Simulation summary

With r²SCAN+rVV10, we obtain for the Fm-3m Rb$_2$Se(110)/Fdd2 Ag$_2$O$_3$(110) interface a work of separation W$_{sep}$ of 1.45 J m⁻², a minimum distance across the interface d$_{min}$ of 1.80 Å and a dipole potential step across the interface of -3.73 eV.